Computed values

HfSnSeS3 (space group C2/m)
functional: PET-OMat-S+D3(BJ) (machine-learned potential)
B_0: 39 GPa

Fe2Co5, (100) film, about 8 Å thick ({310} on the underlying cubic axes), with Ti for the outermost Fe
functional: RPBE
remark: doubtful
electron work function: 3.35 eV

tantalum carbide (TaC), thin (110)-oriented layer, ~8 Å thick, outermost Ta replaced by Nb
functional: optB86b-vdW
electronic density of states near the Fermi level (within about 0.2 eV): 0.507 states/eV per atom

ScNbN2Br2 (space group Pmm2, no. 25), free-standing 2D crystal, 1 layer thick
functional: PBE+D3(BJ)
average electron effective mass: 0.19 m₀